First-principles data

At the DFT-r2SCAN level, NiMn2Ge (I-4m2, No. 119) shows an E_f of -0.20 eV atom⁻¹.
At the r2SCAN+rVV10 level, Al2Te2S (C2, No. 5) shows an E_f of -0.70 eV atom⁻¹.
According to r2SCAN+rVV10, Ta2PtTe5 (Cmcm) (no spin) has an E_f of -0.43 eV atom⁻¹.
According to DFT-PBEsol, Th4CoPd14In (C2/m) has an E_f of -0.78 eV atom⁻¹.
At the r2SCAN+U level, NiSr3O5 (P21/m, No. 11) shows an E_f of -2.31 eV atom⁻¹.
At the r2SCAN+rVV10 level, SnLa2O5 (P-3m1, No. 164) shows an E_f of -3.02 eV atom⁻¹.
At the r2SCAN+rVV10 level, CoAu2Te5 (P-1) shows an E_f of -0.10 eV atom⁻¹.
According to r2SCAN+rVV10, LaCu3O5C (P-1, No. 2) has an E_f of -1.68 eV atom⁻¹.
At the DFT-r2SCAN level, AlMgSr2N3 (P21/c, No. 14) shows an E_f of -1.08 eV atom⁻¹.
According to DFT-r2SCAN, Ga4Co2Mn (P4/mmm, No. 123) has an E_f of -0.16 eV atom⁻¹.
At the DFT-r2SCAN level, Cu4O (C2/m, No. 12) shows an E_f of -0.27 eV atom⁻¹.
According to DFT-r2SCAN, TiGe3 (Cmcm, No. 63) has an E_f of -0.18 eV atom⁻¹.